* Mg$_2$HgZnTe$_3$S (No. 8): DFT (PBEsol) E$_f$ -0.6 eV atom⁻¹